DFT results

1. Pd2YGe2(100) (I4/mmm, no. 139), 6.3 Å thick film: HSE06 density of states within about 0.2 eV of the Fermi level 0.647 states/eV per atom
2. W6P5N (P-62m, no. 189): SevenNet-l3i5 (machine-learned potential) transverse speed of sound in a polycrystal 2.718 km/s, elastic Debye temperature 380.9 K